SiH$_{3}$CH$_{3}$ adsorbed on the Si-terminated (112) surface of tetragonal WSi$_{2}$ by detailed balance with unit sticking on r2SCAN+rVV10//rev-vdW-DF2 (remark: the same calculation in rev-vdW-DF2 missed its lab check on binding energies) → log₁₀ of the desorption rate coefficient in s⁻¹ at 200 °C 11.7, log₁₀ of the desorption rate coefficient in s⁻¹ at 300 °C 12.1, log₁₀ of the desorption rate coefficient in s⁻¹ at 400 °C 12.4
atomic Zn adsorbed on Ru(0001) by detailed balance with unit sticking on r2SCAN+rVV10//rev-vdW-DF2 (remark: the same calculation in rev-vdW-DF2 missed its lab check on binding energies) → log₁₀ of the desorption rate coefficient in s⁻¹ at 200 °C -7.8, log₁₀ of the desorption rate coefficient in s⁻¹ at 300 °C -4.1, log₁₀ of the desorption rate coefficient in s⁻¹ at 400 °C -1.4
CH$_{3}$CHCH$_{2}$ on the (211) surface of iridium by detailed balance with unit sticking on optB88-vdW//rev-vdW-DF2 (remark: the same calculation in rev-vdW-DF2 missed its lab check on binding energies) → log₁₀ of the desorption rate coefficient in s⁻¹ at 200 °C -3.0, log₁₀ of the desorption rate coefficient in s⁻¹ at 300 °C 0.5, log₁₀ of the desorption rate coefficient in s⁻¹ at 400 °C 2.9
Al(C2H5)2Cl adsorbed on Al-terminated Al3Ti(110) by detailed balance with unit sticking on r2SCAN+rVV10//rev-vdW-DF2 (remark: the same calculation in rev-vdW-DF2 missed its lab check on binding energies; some starts fell apart, so it may be short-lived) → log₁₀ of the desorption rate coefficient in s⁻¹ at 200 °C 4.1, log₁₀ of the desorption rate coefficient in s⁻¹ at 300 °C 6.4, log₁₀ of the desorption rate coefficient in s⁻¹ at 400 °C 8.0
Al(hfac)I2 adsorbed on Al-terminated θ-CuAl2(001), hfac: hexafluoroacetylacetonate by detailed balance with unit sticking on rev-vdW-DF2 (remark: this method missed its lab check on binding energies; an adsorbate has partly split; some starts fell apart, so it may be short-lived) → log₁₀ of the desorption rate coefficient in s⁻¹ at 200 °C -12.5, log₁₀ of the desorption rate coefficient in s⁻¹ at 300 °C -7.1, log₁₀ of the desorption rate coefficient in s⁻¹ at 400 °C -3.2
CH$_{3}$C(CH$_{3}$)O(ads) on the mixed Si–Ti termination of C54-TiSi$_{2}$(131) (unit cell edges a < b < c) by detailed balance with unit sticking on r2SCAN+rVV10//rev-vdW-DF2 (remark: the same calculation in rev-vdW-DF2 missed its lab check on binding energies) → log₁₀ of the desorption rate coefficient in s⁻¹ at 200 °C -3.2, log₁₀ of the desorption rate coefficient in s⁻¹ at 300 °C 0.6, log₁₀ of the desorption rate coefficient in s⁻¹ at 400 °C 3.2
chd adsorbed on Mo(111), chd: 1,3-cyclohexadiene by detailed balance with unit sticking on rev-vdW-DF2 (remark: this method missed its lab check on binding energies) → log₁₀ of the desorption rate coefficient in s⁻¹ at 200 °C -8.6, log₁₀ of the desorption rate coefficient in s⁻¹ at 300 °C -4.0, log₁₀ of the desorption rate coefficient in s⁻¹ at 400 °C -0.8
N(CH3)3 adsorbed on Co(0001) by detailed balance with unit sticking on rev-vdW-DF2 (remark: this method missed its lab check on binding energies) → log₁₀ of the desorption rate coefficient in s⁻¹ at 200 °C 6.8, log₁₀ of the desorption rate coefficient in s⁻¹ at 300 °C 8.5, log₁₀ of the desorption rate coefficient in s⁻¹ at 400 °C 9.6